DFT results

We ran r²SCAN on an orthorhombic Fe15Ge(111) slab (space group No. 65) (outermost layer 8 Fe, subsurface Fe7Ge) and found that its WF is 4.84 eV.
We ran r²SCAN on a trigonal ScMgPd2Ga2(10-11) slab (space group No. 164) (outermost layer a half layer of Sc, subsurface Ga) and found that its WF is 3.82 eV.
We ran r²SCAN on a hexagonal Ru7B3(10-10) slab (space group No. 186) (outermost layer Ru, subsurface 2 Ru) and found that its WF is 4.74 eV.
We ran r²SCAN on an orthorhombic Mo3NiB3(001) slab (space group No. 63) (outermost layer Ni, subsurface MoB) and found that its WF is 4.66 eV.
When a triclinic Ag3SbF12(001) slab (space group No. 2) (outermost layer F, subsurface F and F) is calculated with r²SCAN, the WF is 8.70 eV.
We ran r²SCAN on a rhombohedral Y4PdAg2Ga(0001) slab (space group No. 166) (outermost layer Y, subsurface Pd) and found that its WF is 2.59 eV.
When a (311)-oriented surface of linnaeite (Co3S4) (outermost layer 2 S (out of 3 S), subsurface S) is calculated with r²SCAN, the WF is 5.37 eV.
We ran r²SCAN on an orthorhombic Zr2Ga3(111) slab (space group No. 43) (outermost layer ZrGa, subsurface Zr) and found that its WF is 4.07 eV.
When the (0001) surface of ScCrC2 (space group P63/mmc) (ending in Sc over C) is calculated with r²SCAN, the WF is 3.73 eV.
We ran r²SCAN on a thiospinel CuIr2S4(111) slab (outermost layer Ir, subsurface Cu) and found that its WF is 4.37 eV.
We ran r²SCAN on the (110) surface of L12 TaRh3 (space group Pm-3m) (ending in 2 Rh over TaRh) and found that its WF is 4.21 eV.
We ran r²SCAN on the (110) surface of CaLa5Y6 (space group C2/m) (ending in Y over La, Y and La) and found that its WF is 2.89 eV.
We ran r²SCAN on an orthorhombic Fe2B7(010) slab (space group No. 55) (outermost layer B, subsurface FeB, B and B) and found that its WF is 5.39 eV.
When a tetragonal Ca5Mg4Rh4(100) slab (space group No. 87) (outermost layer Ca, subsurface Rh) is calculated with r²SCAN, the WF is 2.87 eV.
When a cubic double perovskite Ba2CaOsO6(111) slab (outermost layer Ca, subsurface Ba) is calculated with r²SCAN, the WF is 1.57 eV.
We ran r²SCAN on a hexagonal WCo3(10-11) slab (space group No. 187) (outermost layer Co, subsurface Co and W) and found that its WF is 4.78 eV.
When a cubic MnCoSb(100) slab (space group No. 225) (outermost layer Sb, subsurface Mn4Sb2 and 4 Co) is calculated with r²SCAN, the WF is 4.07 eV.
When the (101) surface of Ba6ZnAl (space group I4/mmm) (ending in Ba over Zn) is calculated with r²SCAN, the WF is 2.36 eV.
When a tetragonal La2InGe2(110) slab (space group No. 127) (outermost layer Ge, subsurface La2Ge2) is calculated with r²SCAN, the WF is 3.95 eV.
We ran r²SCAN on a trigonal MgRhTeO6(10-10) slab (space group No. 163) (outermost layer TeO2 (out of RhTeO4), subsurface RhO2 (out of RhTeO4) and Mg2O4) and found that its WF is 5.66 eV.
When a tetragonal Mn6Ga2C(100) slab (space group No. 123) (outermost layer Mn2Ga2, subsurface Mn4C) is calculated with r²SCAN, the WF is 4.22 eV.
When the (100) surface of GdCu (space group Pm-3m) (ending in Gd over Cu) is calculated with r²SCAN, the WF is 3.21 eV.
When the (100) surface of MgPd3Al2 (space group P4/mmm) (ending in 3 Pd over MgAl2) is calculated with r²SCAN, the WF is 4.64 eV.
We ran r²SCAN+rVV10 on a tetragonal In3AlSb4(101) slab (space group No. 121) (outermost layer In, subsurface Sb) and found that its WF is 4.77 eV.